Computed values

Ca-doped layered hexagonal ZnO (8.33% of cation sites, layers held flat), epitaxially strained to the (0001) plane of the wurtzite phase at -1% biaxial strain, single Zn44Ca4O48 SQS by r2SCAN+rVV10 (remark: not checked against measurements) => lattice constant a 3.238 Å, unit-cell parameter c 4.752 Å
wurtzite ZnO with Cd on 8.33% of the cation sites, (0001) film at +1% biaxial strain, one quasi-random Zn44Cd4O48 cell by r2SCAN+rVV10 (remark: not checked against measurements) => lattice constant a 3.289 Å, unit-cell parameter c 5.173 Å
layered hexagonal (held flat) ZnO with Ga on 4.17% of the cation sites and compensating vacancies on 2.08% of the cation sites, stress-free, one quasi-random Zn45Ga2O48 cell by DFT (PBEsol) => lattice constant a 3.408 Å, unit-cell parameter c 4.476 Å
rs-AlN with 25 cation% Be and 25 cation% Zr, zero stress, one Al24Be12Zr12N48 special quasirandom structure (SQS) by r2SCAN+rVV10 (remark: not checked against measurements) => lattice constant a 4.240 Å
a (111) superlattice of perovskite SrZrO3 and BaZrO3, 1 and 1 cation planes in turn, stress-free, space group Pmn21, pseudocubic axes a ≤ b ≤ c by DFT (LDA) (remark: not checked against measurements) => a 4.089 Å, b-axis lattice constant 4.109 Å, c-axis length 4.109 Å, V_f.u. 69.05 Å³, average bond angle at anions shared by neighboring octahedra 160.8 °, maximum deviation from 90° of the angles between lattice vectors 0.1 °
h-BN-like ZnO with 12.5% In and 6.25% compensating vacancies on the cation sublattice, constrained to be planar, zero stress, one Zn39In6O48 special quasirandom structure (SQS) by DFT (r2SCAN) (remark: not checked against measurements) => lattice constant a 3.449 Å, unit-cell parameter c 4.541 Å
AlN:Ca,Sn (12.5 and 12.5 cat%, respectively), layered hexagonal structure with the layers fixed flat, zero stress, one Al36Ca6Sn6N48 special quasirandom structure (SQS) by DFT (r2SCAN) (remark: not checked against measurements) => lattice constant a 3.422 Å, unit-cell parameter c 4.379 Å
(Sc, Ta) co-doped SrZrO3 perovskite (1 Sc and 1 Ta on Zr sites per 8 f.u.), zero-stress geometry in P-1, lowest-energy atomic arrangement found, axes chosen so that a_pc ≤ b_pc ≤ c_pc by DFT (LDA) (remark: not checked against measurements) => a 4.032 Å, b-axis lattice constant 4.039 Å, c-axis length 4.041 Å, V_f.u. 65.80 Å³, average bond angle at anions shared by neighboring octahedra 155.3 °, maximum deviation from 90° of the angles between lattice vectors 0.5 °
AlN:Ca,Zr (8.33 and 8.33 cat%, respectively), layered hexagonal structure with the layers fixed flat, epitaxially strained to the (0001) plane of the wurtzite phase at 0% biaxial strain, single Al40Ca4Zr4N48 SQS by DFT (PBEsol) (remark: not checked against measurements) => lattice constant a 3.213 Å, unit-cell parameter c 4.539 Å
rock salt AlN with P on 4.17% of the anion sites, stress-free, Al48P2N46 cell by DFT (r2SCAN) (remark: not checked against measurements) => lattice constant a 4.093 Å
Ruddlesden-Popper phase Sr4Hf3O10, (001)-oriented film under 0% biaxial strain, space group P21/c, axes of the ideal Ruddlesden-Popper cell with a ≤ b by DFT (LDA) (remark: not checked against measurements; the Ruddlesden-Popper cell can't hold tilts that may lower it) => a 4.044 Å, b-axis lattice constant 4.044 Å, c-axis length 28.646 Å, V_f.u. 234.20 Å³, average bond angle at anions shared by neighboring octahedra 156.9 °, maximum deviation from 90° of the angles between lattice vectors 0.3 °
Na-substituted SrZrO3 perovskite (2 Na replacing Sr, 1 O vacancy, 8-f.u. cell), lowest in energy of the configurations tested, no applied stress, space group Pm, referred to pseudocubic axes a ≤ b ≤ c by DFT (PBEsol) (remark: not checked against measurements) => a 4.058 Å, b-axis lattice constant 4.076 Å, c-axis length 4.104 Å, V_f.u. 67.89 Å³, average bond angle at anions shared by neighboring octahedra 155.1 °, maximum deviation from 90° of the angles between lattice vectors 0.6 °